adsorbate-free CoSi2(111) cut to expose an intact Si-Co-Si sandwich layer, surface Co atom (bonded to 7 Si, and to B of the adsorbate; 0.6 Å below the adsorbate-free surface's top heavy atom) beside intact adsorbed BCl3, 0.91 nm⁻² coverage; RPBE ΔSCF on r2SCAN+rVV10 geometries (remark: its lab check passed, but had no case like this; at best metastable, as a reacted form is lower); Co 2p3/2 binding energy shift relative to the substrate peak: 0.35 eV
bare Co(0001), surface Co atom (bonded to H and 9 Co, and to Si of the adsorbate; 0.1 Å above the adsorbate-free surface's top heavy atom; one of 3 alike) beside reacted SiH4 (split into SiH3 (on Co) and H (on Co)), coverage 1.19 per nm²; r2SCAN ΔSCF on r2SCAN+rVV10 geometries (remark: its lab check passed, but had no case like this; other products may be lower; about the mean of a spin-split line); Co 2p3/2 binding energy shift relative to the substrate peak: 0.04 eV; Co 2p3/2 CLS in the initial-state approximation, relative to the substrate peak: -0.12 eV; final-state (screening) contribution to the Co 2p3/2 binding energy shift from the substrate line: 0.16 eV